DFT results

Hf₂Mg₃N₆Ti, thin film exposing the (100) face, roughly 13 angstroms thick, using the ordered phase's crystallographic axes, outermost magnesium atoms replaced by zinc by HISS -> calculated smallest valence-to-conduction band gap at the same k-point 2.621 eV
Mg2CdZn4O7 [R3m], neutral Zn vacancy (site 3 of 4), 42-atom cell by rMS-RPBEl -> net magnetic moment of the simulation cell (spin only) 1.948 μB, maximum local spin moment 0.324 μB
AuPdSbSn(112̄0) surface [P3m1, #156], film thickness 8.4 Å by r²SCAN -> surface energy per unit area 0.75 J/m^2
I₂Mg₂Se [R3̄m, #166], two-dimensional structure, 2-layer slab by HSE06+D3 -> electron affinity 3.24 eV
NaO₃ (sodium ozonide) [Imm2, #44], (110)-oriented surface, film thickness 13.4 Å by HSE06 (remark: doubtful: the cells may differ in a second way, such as a distortion that only some of them made, so their differences needn't come from the stated change) -> density of states within about 0.2 eV of the Fermi energy 0.242 states/eV per atom
AlAs₄BGa₂(112̄0) surface [R3m, #160], film thickness 3.9 Å by r2SCAN+D4 -> calculated band gap 1.92 eV
In₂Se₅ [C2/m, #12] by SevenNet-l3i5+D3(BJ) (machine-learned potential) -> compression modulus 20 GPa
Sc2ZrN3 [P-3m1], Ti substituting for Zr, 1 in 4 by r²SCAN -> density of states within about 0.4 eV of the Fermi energy 0.193 states/eV per atom
Y2NiAl8 [P4/mmm], neutral Al vacancy (site 3 of 3), 33-atom cell by optB88-vdW -> density of states within about 0.4 eV of the Fermi energy 0.318 states/eV per atom
AlFe₂Ti [P4/mmm, #123], substitutional cadmium impurity at the aluminum site, x_Cd = 25% by PBEsol -> density of states within about 0.4 eV of the Fermi energy 0.907 states/eV per atom, net magnetic moment of the simulation cell (spin only) 4.123 μB, maximum local spin moment 0.688 μB
InO₈V₂Y [I4̄m2, #119], substitutional titanium impurity at the vanadium site (site 2 of 2), substituted fraction x = 1/8 by mBEEF (remark: doubtful: it includes the strain energy of another functional's geometry) -> substitution energy E_sub 1.06 eV
ordered In₀.₅Ga₁.₅NAs(112̄0) surface [P3m1, #156], film thickness 9.1 Å by HSE03 -> calculated band gap 0.41 eV
FeMn₄Ni₅ [P4/mmm, #123] by PET-OMat-S (machine-learned potential) -> cell volume per atom 12.1 A^3/atom
GaN₂PZr₄ [P6̄m2, #187], substitutional oxygen impurity at the nitrogen site, substituted fraction x = 1/8 by HSE06 -> substitution energy E_sub -0.95 eV
C₂La₃N₃Rh₂ [I4/mmm, #139], neutral lanthanum vacancy (6-fold site), 50-atom cell, chemical potentials of the pure elements by PBEsol -> formation enthalpy 3.96 eV
InMg₂PtSr(100) surface [I4mm, #107], film thickness 13.1 Å by PBEsol -> density of states within about 0.2 eV of the Fermi energy 0.561 states/eV per atom
Rb2LiCrBr6 [P-3m1] by PBEsol (remark: without LO-TO splitting) -> highest optical phonon frequency at Γ 331 1/cm
In2Bi2Se5 [P-3m1], neutral Se vacancy (next to 3 Bi), 36-atom cell by Hartree-Fock (remark: doubtful) -> calculated maximum gap around the Fermi energy 2.587 eV, calculated E_LUMO − E_HOMO 2.587 eV
Pd2CuIn [P4/mmm], neutral B interstitial, 32-atom cell, from the pure elements by AM05 (remark: doubtful: it includes the strain energy of another functional's geometry) -> formation enthalpy 0.18 eV
CrN₃Sr₂ [P1̄, #2] by HSE06 -> calculated maximum gap around the Fermi energy 1.945 eV, calculated E_LUMO − E_HOMO 1.945 eV
InP (indium phosphide), thin film exposing the (110) face, ~10 Å thick, outermost P replaced by As by PBEsol -> electron affinity 4.07 eV
zinc-blende beryllium polonide, neutral beryllium vacancy, 32 atoms/cell by rMS-RPBEl -> calculated maximum gap around the Fermi energy 1.633 eV, calculated E_LUMO − E_HOMO 0.000 eV
CaFeSn₃(100) surface [I4mm, #107], film thickness 9.4 Å by r²SCAN -> calculated band gap 0.00 eV
Pd2Te3, (10-10) film, about 11 Å thick, with Se for the outermost Te by PBEsol -> mean NN distance 2.631 Å, z_max − z_min of the atomic positions 8.887 Å, minimum distance d_min from a substitution site to any atom in the rest of the slab 2.557 Å